DFT results

Formula & Space group & Functional & Volume [A^3/atom] \\
\hline
Ni6InBi & P4/mmm & DFT-r2SCAN & 13.1 \\